First-principles data

| compound | system | theory | remark | result |
|---|---|---|---|---|
| bulk GaN (P63mc) in which bismuth occupies 6.25% of the nitrogen positions (impurity density 2.7×10²¹ cm⁻³) | neutral dopants in a periodic supercell, undoped r2SCAN lattice parameters, without SOC | TASK on r2SCAN geometries | not checked against measurements | calculated band centre of the second-lowest impurity band in the band gap above the VBM 1.44 eV; calculated bottom of the second impurity band from the bottom of the gap, referenced to the valence band maximum 1.08 eV; calculated second-lowest in-gap impurity-band top, E − E_VBM 2.86 eV; occupation fraction of the 2nd-lowest gap-state impurity band 100 %; share on Bi of the second-lowest impurity band in the gap 36 %; percentage of the second-lowest in-gap impurity band on the neighbors of Bi 22 % |
| Ru-doped 2H-MoS₂ (P63/mmc) with 4.17% of Mo sites substituted (7.7×10²⁰ cm⁻³) | bulk layered crystal, periodic neutral dopants, undoped r2SCAN+rVV10 lattice, site symmetry mm2, no SOC | TASK on r2SCAN+rVV10 geometries | not checked against measurements; another form is close in energy, and other methods may prefer it; the valence band edge is ill-defined | calculated band centre of the second-lowest impurity band in the band gap above the VBM 1.06 eV; calculated bottom of the second impurity band from the bottom of the gap, referenced to the valence band maximum 0.82 eV; calculated second-lowest in-gap impurity-band top, E − E_VBM 1.24 eV; occupation fraction of the 2nd-lowest gap-state impurity band 0.0 %; share on Ru of the second-lowest impurity band in the gap 23 %; percentage of the second-lowest in-gap impurity band on the neighbors of Ru 14 % |
| GaN (P63mc) with As on 6.25% of the N sites (2.7×10²¹ cm⁻³) | periodic array of neutral dopants, at the undoped r2SCAN lattice, no spin-orbit coupling | r2SCAN | not checked against measurements; the valence band edge is ill-defined | calculated band centre of the second-lowest impurity band in the band gap above the VBM 0.66 eV; calculated bottom of the second impurity band from the bottom of the gap, referenced to the valence band maximum -0.03 eV; calculated second-lowest in-gap impurity-band top, E − E_VBM 1.18 eV; occupation fraction of the 2nd-lowest gap-state impurity band 100 %; share on As of the second-lowest impurity band in the gap 30 %; percentage of the second-lowest in-gap impurity band on the neighbors of As 25 % |